{"compound": "BaRaPd2O6", "space_group": "P3m1", "method": "MS1", "mean electron effective mass [m_e]": 1.64}
{"compound": "α-Li2O", "system": "+4.5% uniaxial strain along [111]", "method": "DFT-PBEsol", "mean electron effective mass [m_e]": 0.51}
{"compound": "MgCdF4", "space_group": "I41md", "method": "optB86b-vdW", "mean electron effective mass [m_e]": 0.51}
{"compound": "Ta2LuLaO8", "space_group": "C2", "method": "DFT-PBEsol", "remark": "doubtful", "mean electron effective mass [m_e]": 1.43}
{"compound": "CdAg2GeS2Se2", "space_group": "Fmm2", "method": "DFT (r2SCAN)", "mean electron effective mass [m_e]": 0.10}
{"compound": "BeCs4As2", "space_group": "R-3m", "method": "DFT (r2SCAN)", "mean electron effective mass [m_e]": 0.33}
{"compound": "ScGa5InSb7", "space_group": "R3m", "method": "DFT (r2SCAN)", "mean electron effective mass [m_e]": 0.05}
{"compound": "Zn3Mg3S2Se2Te2", "space_group": "C2", "method": "mBEEF", "mean electron effective mass [m_e]": 0.20}
{"compound": "Zn2Mg2Cs4As3P", "space_group": "Fmm2", "method": "DFT (r2SCAN)", "mean electron effective mass [m_e]": 0.23}
{"compound": "CdLi2Cl2Br2", "space_group": "Cmmm", "method": "DFT-PBEsol", "mean electron effective mass [m_e]": 0.31}
{"compound": "AsSeBr", "space_group": "P63mc", "method": "rMS-RPBEl", "mean electron effective mass [m_e]": 0.47}
{"compound": "Hg2CdMgS4", "space_group": "I-42m", "method": "DFT-PBEsol", "mean electron effective mass [m_e]": 0.10}
{"compound": "PbLi4Sb2", "space_group": "R-3m", "method": "SCAN+rVV10", "remark": "doubtful: the cell isn't fully relaxed", "mean electron effective mass [m_e]": 0.22}
{"compound": "SnGe3S8", "space_group": "C2", "method": "DFT (r2SCAN)", "mean electron effective mass [m_e]": 0.52}
{"compound": "NbAu3Se3Te", "space_group": "R3m", "method": "WC", "mean electron effective mass [m_e]": 0.24}
{"compound": "In3Al2P5", "space_group": "Imm2", "method": "r2SCAN+D3(BJ)", "mean electron effective mass [m_e]": 0.35}